Within DFT (r2SCAN), LiHfPd6 (P4/mmm) is found to have a mean Li Bader volume of 3.3 Å^3, a mean Hf Bader volume of 12.1 Å^3 and a mean Pd Bader volume of 17.7 Å^3.
AgNbTe2 (Cm) was studied in r²SCAN+rVV10, where its abs. cross section per particle volume (small sphere in water, 400–700 nm) equals 9.5 μm²/μm³ and its abs. cross section per particle volume (small sphere in water, 700–1350 nm) equals 4.1 μm²/μm³.
Within DFT (r2SCAN), Ca2Pt3AgAl4 (P-4m2) is found to have a bulk resistivity times mean free path along the axis where the product is largest of 24.5 ×10⁻¹⁶ Ω m².
Within DFT (r2SCAN), SrPt2InSn (P21/m) is found to have an electronic density of states at the Fermi level N(EF) of 0.40 per eV per atom.